First-principles data

With PET-OMat-S (machine-learned potential), we obtain for tetragonal Pb₃C₂Ge (space group I-4m2) a lowest q = 0 optical phonon frequency ν_opt (minus sign if imaginary) of 46.20 cm^-1. Calculations on orthorhombic Zr₂CSi (space group Pmc2₁) with PET-OMAD-S (machine-learned potential) yield a lowest q = 0 optical phonon frequency ν_opt (minus sign if imaginary) of 105.0 cm^-1. Calculations on tetragonal Ti₂PN (space group P4/mmm) with PET-OMat-S (machine-learned potential) yield a lowest q = 0 optical phonon frequency ν_opt (minus sign if imaginary) of -178.8 cm^-1. With GFN1-xTB (tight binding), we obtain for 2H-WSe₂ ((0001) biaxial strain, ε∥ = -3.6%, ε⊥ = 0) a lowest q = 0 optical phonon frequency ν_opt (minus sign if imaginary) of 29.67 cm^-1. Calculations on trigonal Cd₃Mg₃S₅Se (space group P3m1) with PET-OMat-S (machine-learned potential) yield a lowest q = 0 optical phonon frequency ν_opt (minus sign if imaginary) of 27.68 cm^-1. Calculations on cubic CaSO₄ (space group F-43m) with DFT-PBE yield a lowest q = 0 optical phonon frequency ν_opt (minus sign if imaginary) of -34.24 cm^-1, a mean electronic dielectric constant ε∞ of 1.834, a directionally averaged long-wavelength refractive index of 1.354 and a Δn (ne − no) of 0.000. When CaSO4 (Cmcm) is measured, the refractive index is 1.57 (anhydrous). When CaSO4 (anhydrite, Cmcm) is measured, the electronic permittivity is 2.5 (polycrystal, at optical frequencies) and the size of the birefringence is 0.044 (at 589 nm). With BLYP, we obtain for cubic CsBiO₃ (space group Pm-3m) a lowest q = 0 optical phonon frequency ν_opt (minus sign if imaginary) of 74.38 cm^-1. Calculations on rhombohedral Bi₂Te₂S (space group R-3m) with PET-OMAD-S+D3(BJ) (machine-learned potential) yield a lowest q = 0 optical phonon frequency ν_opt (minus sign if imaginary) of 43.05 cm^-1.